Calculated properties

| compound | symmetry | theory | worst-axis ρ_0λ [×10⁻¹⁶ Ω m²] | transport spin polarization [%] |
|---|---|---|---|---|
| Co2Ni4Pt3 | C2/m | DFT-r2SCAN | 11.0 | 39 |